The (111) surface of Ti2ZnIn [P4/mmm] was studied in r2SCAN, where its surface formation energy equals 1.50 J m⁻².

The (010) face of Zn8WTe7O32 [C2, monoclinic] was studied in r2SCAN, where its surface formation energy equals 0.69 J m⁻².

The (101) face of Ho2SnTe [I41/amd, tetragonal] was studied in r2SCAN, where its surface formation energy equals 0.79 J m⁻².

The (11-1) face of AgGaTeSe [Cc, monoclinic] was studied in r2SCAN+rVV10, where its surface formation energy equals 0.45 J m⁻².

Within r2SCAN, the (120) face of Mg2InSbN4 [Pmn21, orthorhombic] is found to have a surface formation energy of 1.41 J m⁻².

The (20-1) face of Ti4C3 [C2/m, monoclinic] was studied in r2SCAN, where its surface formation energy equals 1.97 J m⁻².

The (112) face of ZrCoGe [Pnma, orthorhombic] was studied in r2SCAN, where its surface formation energy equals 1.98 J m⁻².

Within r2SCAN, the (112) face of VNi2Ir [I-4m2, tetragonal] (without spin polarization) is found to have a surface formation energy of 2.52 J m⁻².

The (111) face of half-Heusler ZrPdSn was studied in r2SCAN+rVV10, where its surface formation energy equals 1.95 J m⁻².

Within r2SCAN, the (11-20) surface of Zn3Al2Te6 [R3] is found to have a surface formation energy of 0.37 J m⁻².

The (11-23) face of Ta2V3Mn [R-3m, rhombohedral] (without spin polarization) was studied in PBEsol, where its surface formation energy equals 3.34 J m⁻².

The (010) surface of CsSmZnTe3 [Cmcm] was studied in r2SCAN+rVV10, where its surface formation energy equals 0.30 J m⁻².

The (111) face of ordered Mg0.5Zn0.5 [Pmma, orthorhombic] was studied in r2SCAN, where its surface formation energy equals 0.77 J m⁻².

Within r2SCAN+rVV10, the (010) face of KDyZnSe3 [Cmcm, orthorhombic] is found to have a surface formation energy of 0.36 J m⁻².

The (11-24) surface of CePdAs [P63/mmc] was studied in r2SCAN, where its surface formation energy equals 1.06 J m⁻².

The (001) face of AgAl3As2Te2 [P-4m2, tetragonal] was studied in r2SCAN (remark: may be polar), where its surface formation energy equals 0.85 J m⁻².

The (100) face of Fe13Ge2 [P-1, triclinic] was studied in r2SCAN, where its surface formation energy equals 2.11 J m⁻².

The (11-1) face of ScSbO4 [P2/c, monoclinic] was studied in r2SCAN, where its surface formation energy equals 1.21 J m⁻².

The (10-17) surface of TlHf5N4 [R-3m] was studied in r2SCAN, where its surface formation energy equals 1.60 J m⁻².

The (10-12) surface of SrLaNi8B2 [P6/mmm] (no spin) was studied in r2SCAN, where its surface formation energy equals 1.74 J m⁻².

Within r2SCAN, the (111) face of Hf2ReOs [Fm-3m, cubic] is found to have a surface formation energy of 3.07 J m⁻².

The (001) face of arsenopyrite-type OsAsS was studied in r2SCAN+rVV10, where its surface formation energy equals 1.73 J m⁻².

Within r2SCAN, the (011) face of BaPt2Al5 [Immm, orthorhombic] is found to have a surface formation energy of 1.24 J m⁻².

The (111) face of SnS2 (tin disulfide) [Fd-3m, cubic] was studied in r2SCAN, where its surface formation energy equals 0.39 J m⁻².